First-principles data

| crystal | space group | system | functional | remark | result |
|---|---|---|---|---|---|
| Mg2PbSe2SnTe2 | #156 | - | r²SCAN | - | orientationally averaged effective hole mass (harmonic average) 0.534 mₑ; median of the energy distribution of optical transitions 4.053 eV |
| Al2CF2 | R-3m | - | TASK | doubtful | orientationally averaged effective hole mass (harmonic average) 0.529 mₑ |
| CsNaPdSi2 | P-6m2 | - | LDA | doubtful: the gap is so narrow that the bands may be inverted | orientationally averaged effective hole mass (harmonic average) 0.417 mₑ |
| AlGaO3 | C2/c | +1.6% biaxial strain in the (001) plane, other dimensions held | GGA-PBEsol | - | orientationally averaged effective hole mass (harmonic average) 2.037 mₑ; strain-induced change in total energy 6.283 meV/atom; average in-plane stress (σxx + σyy)/2 (tensile > 0) 6.645 GPa |
| C2H6Zn | P21/c | at 1 GPa | LDA | doubtful | orientationally averaged effective hole mass (harmonic average) 1.706 mₑ |
| C6HF5O | #9 | - | rVV10 | doubtful | orientationally averaged effective hole mass (harmonic average) 6.414 mₑ |
| Ge2SeTe | - | sheet, +3% uniaxial strain along a shortest lattice vector | LDA | - | orientationally averaged effective hole mass (harmonic average) 0.088 mₑ; strain-induced change in total energy 4.886 meV/atom; uniaxial stress (tension positive) 1.282 N/m |
| Rb2SrSn2Se4 | C2/m | on the lattice of Rb2SrSn2S4 | r²SCAN | doubtful | orientationally averaged effective hole mass (harmonic average) 0.671 mₑ |
| Ba3CaTe2Se2 | Ima2 | - | r²SCAN | - | orientationally averaged effective hole mass (harmonic average) 0.467 mₑ; energy per atom referenced to the Cmmm atomic arrangement -38.89 meV/atom |
| ordered NaSe0.5S0.5 | #186 | - | vdW-DF2 | doubtful | orientationally averaged effective hole mass (harmonic average) 0.769 mₑ |
| Br5ClGeK2 | #107 | - | GGA-PBEsol | doubtful | orientationally averaged effective hole mass (harmonic average) 0.995 mₑ |
| N3PZn2 | #64 | - | GLLB-SC | - | orientationally averaged effective hole mass (harmonic average) 1.591 mₑ |